First-principles data

Within r²SCAN+rVV10, a shorted capacitor of polar (Pca21) Hf0.5Zr0.5O2 (001) between Mo(110) electrodes (8 cation planes thick, ordered alloy, bcc Mo strained to fit the film, abrupt single-domain model, polarization counted from cubic fluorite, with Zn in place of all the outermost cations and 1 O removed for each outermost cation at its top interface, polarized away from the top interface, planes counted from the interface that the polarization points away from) (remark: not checked against measurements) is found to have an avg. cation Bader charge, cation plane no. 7 of 2.67 e and an avg. cation Bader charge, cation plane no. 8 of 2.29 e.
Within r²SCAN+rVV10, a shorted capacitor of tetragonal (P4mm) KNbO3 (001) between TiN(001) electrodes (16 cation planes thick, ending in NbO2 below and KO above, rock-salt TiN strained to fit the film, started as one domain, polarized away from the top interface, planes counted from the interface that the polarization points away from) (remark: not checked against measurements; the electrode is strained by up to 6.0%) is found to have an avg. cation Bader charge, cation plane no. 7 of 0.83 e, an avg. cation Bader charge, cation plane no. 8 of 2.84 e, an avg. cation Bader charge, cation plane no. 9 of 0.83 e, an avg. cation Bader charge, cation plane no. 10 of 2.84 e, an avg. cation Bader charge, cation plane no. 11 of 0.83 e and an avg. cation Bader charge, cation plane no. 12 of 2.84 e.
Within r²SCAN+rVV10, a short-circuited Ni(111)/Hf₀.₅Zr₀.₅O₂(001)/Ni(111) capacitor with a polar Pca2_1 film (thickness: 8 cation planes, alloy: ordered, electrodes: fcc Ni strained to the film, model: abrupt single-domain, P reference: cubic fluorite, plane numbering: along P) (remark: not checked against measurements) is found to have an avg. cation Bader charge, cation plane no. 7 of 2.67 e and an avg. cation Bader charge, cation plane no. 8 of 2.42 e.
Within r²SCAN+rVV10, a shorted FeCAP made of (001)-oriented Pca21 ZrO₂ and (111)-oriented, carbon-terminated TiC electrodes (8 cation planes thick, rock-salt TiC strained to fit the film, single domain, polarization counted from cubic fluorite, polarity named as it started, planes counted from the interface that the polarization points away from) (remark: not checked against measurements; the film didn't stay uniform, so its phase and any polarization are only the starting ones; an electrode reconstructed; an interface reacted) is found to have an avg. cation Bader charge, cation plane no. 7 of 2.67 e and an avg. cation Bader charge, cation plane no. 8 of 2.46 e.
a shorted capacitor of polar (Pca21) Hf0.5Zr0.5O2 (001) between Si-ended CoSi2(001) electrodes (8 cation planes thick, ordered alloy, fluorite-type CoSi2 strained to fit the film, abrupt single-domain model, polarization counted from cubic fluorite, with 1/2 O removed and 1/2 F added for each outermost cation at its top interface, polarized away from the top interface, planes counted from the interface that the polarization points away from) was studied in r²SCAN+rVV10 (remark: not checked against measurements; the electrode is strained by up to 5.1%), where its avg. cation Bader charge, cation plane no. 7 equals 2.66 e and its avg. cation Bader charge, cation plane no. 8 equals 2.29 e.
a short-circuited RuAl(110)/HfO₂(001)/RuAl(110) capacitor with a ferroelectric Pca2_1 film (8 cation planes thick, CsCl-type RuAl strained to fit the film, abrupt single-domain model, polarization counted from cubic fluorite, polarized from bottom to top, with one O moved from the film's outermost layer into the electrode at the top interface, one per 79 Å², neutral cell, planes counted from the interface that the polarization points away from) was studied in r²SCAN+rVV10 (remark: not checked against measurements), where its avg. cation Bader charge, cation plane no. 7 equals 2.64 e and its avg. cation Bader charge, cation plane no. 8 equals 2.28 e.